* NiFe (space group C2/m): revTPSS net magnetization 1.68 μ_B/atom; vs experiment: Fe0.5Ni0.5 (alloy, Fm-3m): saturation moment per atom 1.56 μB (single crystal, 300 K, disordered, volume magnetization)